rev-vdW-DF2 run on LiMg2SbP (P21) finished: theoretical band gap = 0.70 eV
r²SCAN+D4 run on Ge4SeS3 (P-1) finished: net moment = 0.00 μB/atom